First-principles data

PBE+D3(BJ) gives monoclinic Re2Mo2WS10 [Cm] a density of states within about 0.4 eV of the Fermi level of 0.207 states/eV per atom.

optB88-vdW gives a Fe substitutional on Ir in orthorhombic IrTaSi [Pnma] (1 in 8) a density of states within about 0.4 eV of the Fermi level of 0.367 states/eV per atom.

r2SCAN+rVV10 predicts that tetragonal Pd2LaSb2 [P4/nmm] has a density of states within about 0.4 eV of the Fermi level of 0.384 states/eV per atom.

GGA-PBE predicts that Cu substituting for Mg (11-fold site) in Mg3Au [P63/mmc] (under -0.8% of biaxial strain in the (0001) plane, 1 in 24) has a density of states within about 0.4 eV of the Fermi level of 0.318 states/eV per atom.

GGA-PBEsol predicts that neutral antisite Ti on the Pd sublattice (next to 2 Pd, 8 Si and 4 W) in tetragonal Pd2WTiSi4 [P4/mmm] (32-atom cell) has a density of states within about 0.4 eV of the Fermi level of 0.590 states/eV per atom.

GGA-PBE predicts that orthorhombic Mo2WTa3 [Amm2] has a density of states within about 0.4 eV of the Fermi level of 0.693 states/eV per atom.

GGA-PBE gives β-titanium a density of states within about 0.4 eV of the Fermi level of 2.295 states/eV per atom.

r2SCAN meta-GGA predicts that a Pb substitutional on Ga (next to 3 P and 1 Sb) in rhombohedral Ga2In2PSb3 [R3m] (12.5% Pb) has a density of states within about 0.4 eV of the Fermi level of 0.134 states/eV per atom.

GGA-PBE gives monoclinic W3MnCo4P4 [Pm] a density of states within about 0.4 eV of the Fermi level of 0.710 states/eV per atom, a spin polarisation near the Fermi level of -1.82 %, a largest spin moment on one atom of 2.961 μB and an energy of mixing from CoWP and CoMnP in the Pnma structure of 20.27 meV/atom.

MS2 gives a neutral Ta vacancy (site 1 of 3) in trigonal Ta2HfC3 [P-3m1] (48-atom cell) a density of states within about 0.4 eV of the Fermi level of 0.269 states/eV per atom.

GGA-PBE predicts that cubic SnIn3 [Fm-3m] (remark: doubtful) has a density of states within about 0.4 eV of the Fermi level of 0.453 states/eV per atom.

r2SCAN meta-GGA predicts that monoclinic Sc3B5AsP7 [Pm] has a density of states within about 0.4 eV of the Fermi level of 0.251 states/eV per atom.